DFT results

RhCo [R-3m]
functional: LDA
remark: doubtful
formation energy per atom: 0.10 eV/atom

ScZrIr4 [F-43m]
functional: PBEsol
formation energy per atom: -0.70 eV/atom

SnHfS4 [Cmmm]
functional: r2SCAN+rVV10
remark: doubtful: it includes the strain energy of another functional's geometry
formation energy per atom: -1.10 eV/atom

WSSe [P-6m2], P-6m2 order with 35% unlike pairs
functional: PBEsol
remark: doubtful: it includes the strain energy of another functional's geometry
formation energy per atom: -0.75 eV/atom

SrAl2ZrO6 [R32]
functional: MACE-MPA-0 (machine-learned potential)
formation energy per atom: -3.13 eV/atom

Bi3Sb5 [R3m]
functional: r2SCAN+D4
remark: doubtful: it includes the strain energy of another functional's geometry
formation energy per atom: 0.00 eV/atom

Hf4CrN5 [I4/m]
functional: MACE-MPA-0 (machine-learned potential)
formation energy per atom: -1.53 eV/atom

NaIn [Pm-3m]
functional: MS2
remark: doubtful: it includes the strain energy of another functional's geometry
formation energy per atom: -0.03 eV/atom

cesium hexachlorobismuthate(III) [Fm-3m]
functional: rSCAN
remark: doubtful: it includes the strain energy of another functional's geometry
formation energy per atom: -1.79 eV/atom

K6CO [P-6m2]
functional: PBEsol
formation energy per atom: 0.38 eV/atom

SnMoSe2S2 [P-6m2]
functional: PBE+D3(BJ)
formation energy per atom: -0.39 eV/atom

PbTiSe3 [R3m]
functional: LDA
formation energy per atom: -0.79 eV/atom

FeCoB2 [P2_1/m]
functional: PBEsol
formation energy per atom: -0.45 eV/atom

Y2HfO5 [Cmcm]
functional: PBE
formation energy per atom: -3.60 eV/atom

β-trigermanium tetranitride
functional: MS2
remark: doubtful: it includes the strain energy of another functional's geometry
formation energy per atom: -0.20 eV/atom
measured: Ge3N4 (phase not stated): formation enthalpy -63 kJ/mol

MgLiBi [P4/nmm]
functional: PET-OMat-S (machine-learned potential)
formation energy per atom: -0.35 eV/atom